Computed values

HSE06 run on Si3C2 (space group Cm), +1.6% biaxial strain in the (001) plane finished: electronic density of states near the Fermi level (within about 0.2 eV) = 0.109 states/eV per atom, energy relative to the unstrained structure = 5.807 meV/atom, average in-plane normal stress (+ tensile, − compressive) = 4.864 GPa
PBEsol run on tetragonal InAgTiMg (space group No. 99) finished: compression modulus = 81 GPa
SCAN run on rhombohedral SnInPdBa (space group No. 160) (remark: doubtful: it includes the strain energy of another functional's geometry) finished: formation energy = -0.7 eV per atom
PBEsol+DMFT run on tetragonal Ni5TiSb (space group No. 123), on the lattice of TiPd5Sb finished: largest paramagnetic-state d-shell local moment at long times = 0.106 μB, largest instantaneous d-electron local moment = 1.620 μB, quasiparticle mass renormalization = 1.557
PBEsol run on monoclinic LaFCl2 (space group No. 15) finished: average nearest-neighbor distance at the 2-coordinate La site = 2.282 angstrom
HSE06 run on rhombohedral SiO2 (space group No. 155) finished: lattice constant a = 7.983 angstrom, unit cell dimension c = 7.840 angstrom, theoretical density = 2.075 g/cm^3, mean nearest-neighbour (NN) spacing = 1.613 angstrom, shortest bond length from O to its first coordination sphere = 1.608 angstrom, longest O bond length in the first coordination shell = 1.622 angstrom [measured: SiO2 (hexagonal): density 2650 kg/m³ (298 K)]
EAM (force field) run on cubic Cu4ZrMg (space group No. 216) finished: compression modulus = 109 GPa
r2SCAN run on Al3AsSb2 (space group Imm2), at 3 GPa (remark: without LO-TO splitting) finished: highest phonon wavenumber at q = 0 (without LO–TO splitting) = 367 1/cm
PET-OMAD-S (machine-learned potential) run on B4PSb3 (space group R3m) finished: mean atomic volume = 16 A^3/atom
HSE12 run on tetragonal NiRuY2 (space group No. 123) finished: electronic density of states near the Fermi level (within about 0.2 eV) = 0.282 states/eV per atom
HSE06 run on orthorhombic AlZn2 (space group No. 65), on the lattice of Ag2Al (remark: without LO-TO splitting) finished: highest phonon wavenumber at q = 0 (without LO–TO splitting) = 219 1/cm
PBEsol run on NiGaAs (space group F-43m) finished: lowest zone-center optical phonon frequency (negative if imaginary) = 171.6 1/cm, e-ph coupling constant = 0.346, electronic mean free path ℓ at room temperature = 8.560 nm
HSE06 run on monoclinic Zn2Cd2Se3Te (space group No. 6), +2.25% shear strain between [001] and [010] finished: theoretical band gap = 1.6 eV
optB88-vdW run on trigonal Ru2SrO6 (space group No. 162), +1.6% biaxial strain in the (10-10) plane finished: mean atomic volume = 14 A^3/atom
HSE06 run on tetragonal Pd3Fe (space group No. 139) (remark: without LO-TO splitting) finished: highest phonon wavenumber at q = 0 (without LO–TO splitting) = 219 1/cm
rev-vdW-DF2 run on B32 AlLi, +2.25% biaxial strain in the (110) plane finished: mean atomic volume = 17 A^3/atom